DFT results

| Formula | Space group | Case | Theory | Strain energy per atom [meV/atom] | Mean in-plane normal stress in the tension-positive convention [GPa] |
|---|---|---|---|---|---|
| AlHSiSr | P3m1 | (0001) in-plane biaxial strain of -2.25% | PBEsol+D3(BJ) | 10.89 | -4.489 |